monoclinic PdCu2GeO5 (P2/m) | DFT-r2SCAN | magnetic moment 0.0 μB per atom
hexagonal In2BaGe6As2 (P63/mmc) | DFT-r2SCAN | magnetic moment 0.0 μB per atom
tetragonal silicon diselenide (P42/nmc) | r²SCAN+rVV10 | magnetic moment 0.0 μB per atom
orthorhombic IrCo2O4 (C2221) | r²SCAN+U | magnetic moment 0.1 μB per atom
monoclinic Zn3O2S (P21) | r²SCAN+rVV10 | magnetic moment 0.0 μB per atom
orthorhombic MoK3N3 (Cmcm) | SCAN | magnetic moment 0.0 μB per atom
orthorhombic MoRuScCdBa4O12 (Pmmn) | r²SCAN+U+rVV10 | magnetic moment 0.0 μB per atom
hexagonal yttria (P6122) | DFT-r2SCAN | magnetic moment 0.0 μB per atom
Cu2O(SeO3) (P41) | r²SCAN+U | magnetic moment 0.0 μB per atom; vs measured: Cu2O(SeO3) (P213): saturation moment per atom = 0.151 μB (single crystal, 5 K, magnetometry)
tetragonal ZrKRb2SeClF4 (I4mm) | DFT-r2SCAN | magnetic moment 0.0 μB per atom
monoclinic IrFeLa2O6 (P21/c) | r²SCAN+U | magnetic moment 0.0 μB per atom
monoclinic TaBi2O5 (P21/c) | r²SCAN+rVV10 | magnetic moment 0.0 μB per atom